{"formula": "Al₃B₂P₂As₃", "sg": "R3m, rhombohedral", "case": "(112̄0) slab, 7.5 Å slab", "xc": "PBE", "average nearest-neighbour interatomic distance [angstrom]": 2.164, "vertical distance between the film's topmost and bottommost nuclei [angstrom]": 6.551, "shortest interatomic distance d_min [angstrom]": 1.915}